Simulation summary

crystal  symmetry  case  method  remark  total mass-weighted distortion ΔQ (-2/-3) [amu^½ Å]  maximum atomic displacement between charge states -2 and -3 [Å]
monoclinic HfO2  P21/c  Re on Hf's site, net spin 1 μB at charge -2 and 0 μB at charge -3, in a metastable form at charge -2  DD-r²SCAN  one charge is never the lowest (negative U)  2.40  0.13